DFT results

Calculations on the CHCHCCHCHCHCC + O → CHCHCCCHCHCC + OH reaction with all species adsorbed on Rh(100) with rev-vdW-DF2 yield a C-H distance in the transition state (breaking bond) of 1.54 Å, a H-O distance in the transition state (forming bond) of 1.14 Å, a magnitude of the transition state's imaginary frequency (rigid slab) of 924 cm-1, a net Bader charge on the adsorbate in the transition state of -1.48 e and a zero-point correction to the forward barrier of -0.15 eV.